Rb2YAcS4 (rubidium yttrium actinium sulfide) in P2/m, No. 10 by r2SCAN+rVV10 -> formation energy -2.16 eV/atom
NaBiVCl6 (sodium bismuth vanadium chloride) in P-31c, No. 163 by r2SCAN+U+rVV10 -> formation energy -1.51 eV/atom
Sr2YNpS6 (strontium yttrium neptunium sulfide) in P21/c, No. 14 by r2SCAN+rVV10 -> formation energy -2.10 eV/atom
Sm-Au-Al compound SmAuAl in Pnma, No. 62 by r2SCAN -> formation energy -0.85 eV/atom
Ca-Pd compound CaPd7 in Fm-3m, No. 225 by r2SCAN -> formation energy -0.28 eV/atom
Pd2Se3 (palladium selenide) in C2/m, No. 12 by r2SCAN -> formation energy -0.28 eV/atom
Sr-Mg-Pt-Sn compound Sr2MgPt4Sn3 in P-4m2, No. 115 by r2SCAN -> formation energy -0.87 eV/atom
C16H24CoN6O12 in P-1, No. 2 by r2SCAN+rVV10 -> formation energy -0.55 eV/atom
Hf4NiCuP2 (hafnium nickel copper phosphide) in Pm, No. 6 by r2SCAN -> formation energy -0.95 eV/atom
Zr-Mo-Al compound ZrMo2Al4 in I4/mmm, No. 139 by r2SCAN -> formation energy -0.41 eV/atom
ScNb4C4 (scandium niobium carbide) in I4/m, No. 87 by r2SCAN -> formation energy -0.74 eV/atom
C16H13N3S in P-1, No. 2 by r2SCAN+rVV10 -> formation energy 0.03 eV/atom
PdTi2S4 (palladium titanium sulfide) in C2/m, No. 12 by r2SCAN -> formation energy -1.31 eV/atom
BiAlS2 in P2/c by r2SCAN -> formation energy -0.88 eV/atom
Y-Cu-Zn-Al compound Y2Cu3ZnAl4 in P-4m2, No. 115 by r2SCAN -> formation energy -0.45 eV/atom
MgNiSi2 (magnesium nickel silicide) in Cmcm, No. 63 by r2SCAN -> formation energy -0.27 eV/atom